Formula, Method, Remark, Result
"tetragonal InGaP2(001) [zincblende (100)]/tetragonal ZnSnP2(100) heterojunction, coincidence cell 2", r2SCAN+rVV10 with HSE06 band edges, not checked against measurements, valence band offset of InGaP2 with respect to ZnSnP2 -0.04 eV; conduction band offset of InGaP2 with respect to ZnSnP2 0.02 eV
orthorhombic ZnGeN2(010)/trigonal BaSb2O6(10-12) heterojunction, r2SCAN+rVV10 with HSE06 band edges, -, valence band offset of ZnGeN2 with respect to BaSb2O6 2.30 eV; conduction band offset of ZnGeN2 with respect to BaSb2O6 0.70 eV
Pnnm InS(010) on F-43m AlAs(110), r2SCAN+rVV10 with HSE06 band edges, -, valence band offset of InS with respect to AlAs -0.09 eV; conduction band offset of InS with respect to AlAs -0.18 eV
Fm-3m YN(100) on Immm Na2PtO2(001), r2SCAN+rVV10 with HSE06 band edges, -, valence band offset of YN with respect to Na2PtO2 1.00 eV; conduction band offset of YN with respect to Na2PtO2 -1.12 eV
Pmn21 Ag3PSe4(010) on P4/nmm LaOF(101), r2SCAN+rVV10 with HSE06 band edges, -, valence band offset of Ag3PSe4 with respect to LaOF 1.88 eV; conduction band offset of Ag3PSe4 with respect to LaOF -3.19 eV
cubic CdO(100)/cubic Li2O(111) heterojunction, r2SCAN+rVV10 with HSE06 band edges, -, valence band offset of CdO with respect to Li2O 0.30 eV; conduction band offset of CdO with respect to Li2O -5.49 eV
Fd-3m La2Zr2O7(110) on F-43m SiC(110), r2SCAN+rVV10 with HSE06 band edges, -, valence band offset of La2Zr2O7 with respect to SiC -1.39 eV; conduction band offset of La2Zr2O7 with respect to SiC 1.93 eV
P21/m HfS3(001) on P63mc ZnO(11-20), r2SCAN+rVV10 with HSE06 band edges, -, valence band offset of HfS3 with respect to ZnO -0.35 eV; conduction band offset of HfS3 with respect to ZnO -0.94 eV